Simulation summary

[r2SCAN] TaWSSe3 (P3m1, No. 156), P on the S site (P_S), 1 in 4: N(E) within ~0.4 eV of EF = 0.368 states/eV per atom
[PBEsol] scheelite SrWO4 (I41/a), (001) surface, 5.9 Å film: IP = 7.1 eV
[HSE06@PBE] zinc-blende ZnSe (F-43m), (110) surface, 4.0 Å film: calculated energy gap = 3.4 eV [observed: bulk ZnSe (cubic, F-43m): band gap = 2.67 eV (300 K)]
[PBEsol] TiP2S6 (Fdd2, No. 43), neutral vacancy on the Ti sublattice (V_Ti), 36-atom cell: calculated widest DOS gap near the Fermi level EF = 0.926 eV, calculated energy gap between occupied and unoccupied states = 0.926 eV
[r2SCAN] wurtzite ZnS (P63mc), N substituting for S, 1 in 18: lattice parameter along the a axis = 3.764 Å, cell length c = 6.208 Å, average distance from the dopant site to its 4 nearest neighbors = 1.962 Å, relative change in mean atomic volume = -2.850 %
[HSE06@PBE] ZnTe (zinc telluride), (110) face, 8.7 Å film: calculated smallest direct gap = 2.503 eV [observed: bulk ZnTe (cubic, F-43m): band gap = 2.26 eV (300 K)]
[PBE] SnSSe, As substituting for Se in a sheet, 14.3% As (remark: doubtful): work function Φ = 5.8 eV
[PBE] MgHgZn2S4 (magnesium mercury zinc sulfide) (P3m1, No. 156), As on the S site (As_S) (next to 3 Hg and 1 Zn), 1 in 16 (remark: doubtful: the moment doesn't fit the electron count, so bands are partly filled on this k-mesh): M_tot per cell = 0.559 Bohr magnetons, max. atomic spin moment ms = 0.123 Bohr magnetons
[PBEsol] NbPS (Immm, No. 71) (remark: doubtful): N(E) within ~0.4 eV of EF = 0.518 states/eV per atom
[HSE06] ordered LiCl0.75Br0.25 (11-20) (R-3m, No. 166), 9.3 Å film: IP = 7.2 eV
[r2SCAN+D4] rhombohedral Sb2Se3, 2D form, 1 layer: CBM depth below vacuum = 4.8 eV [observed: Sb2Se3 (Pnma): electron affinity = 4.15 eV]
[PBE] rock-salt NiO (remark: not the ground state; doubtful): N(E) within ~0.2 eV of EF = 0.562 states/eV per atom, avg. Fermi velocity vF = 2.885 10⁵ m/s
[PW91] NaHFCl (R3m), (11-20) surface, 10.2 Å film (remark: doubtful: it includes the strain energy of another functional's geometry): surface energy γ = 0.1 J/m²
[PBE0@PBE] delta-ZnCl2 (100), 6.4 Å film: calculated smallest direct gap = 6.703 eV
[LDA] Si2CGe (Pmm2, No. 25), neutral interstitial Ge (Ge_i), 32-atom cell, from the pure elements (remark: doubtful: it includes the strain energy of another functional's geometry): formation enthalpy = 0.8 eV
[PBE+D3(BJ)] YCI (C2/m, No. 12): N(E) within ~0.4 eV of EF = 0.261 states/eV per atom
[PET-MAD-S 1.6 (machine-learned potential)] ordered Hg0.75Zn0.25Te (P-43m, No. 215), Bi on the Te site (Bi_Te), 1 in 16: substitutional energy = 1.3 eV
[MACE-MPA-0 (machine-learned potential)] Ge2Si2N4SO (Cm, No. 8): ΔHf = -0.9 eV atom⁻¹
[r2SCAN] Ta5NbN6 (tantalum niobium nitride) (P-62m, No. 189), (10-10) face, 4.5 Å film: surface energy γ = 3.5 J/m²
[PBE] W, (110) film, about 11 Å thick: N(E) within ~0.2 eV of EF = 0.687 states/eV per atom
[PBEsol] SiO2 (P6_322, No. 182), Ge on the Si site (Ge_Si), 1 in 12: lattice parameter along the a axis = 5.075 Å, cell length c = 8.650 Å, average distance from the dopant site to its 4 nearest neighbors = 1.730 Å, relative change in mean atomic volume = 0.472 %
[PBEsol] B4Sb3As (P-43m, No. 215): polycrystalline transverse sound velocity = 3.958 km s⁻¹, θD from elastic constants = 507.1 K
[PBEsol] ordered Ta0.5Nb0.5C (Pmma, No. 51), neutral vacancy on the Nb sublattice (V_Nb), 32-atom cell: N(E) within ~0.4 eV of EF = 0.435 states/eV per atom
[r2SCAN] Nb2Mo2Ge3Si5 (Amm2, No. 38), neutral vacancy on the Ge sublattice (V_Ge) (site 3 of 3), 36-atom cell: mean outward NN displacement Δr around the defect = 0.005 Å, maximum atomic displacement in the host lattice = 0.080 Å